Compound & Space group & Theory & Volume [Å³/atom] \\
\hline
SnGe3 & Pmn21 & DFT (PBE) & 26.8 \\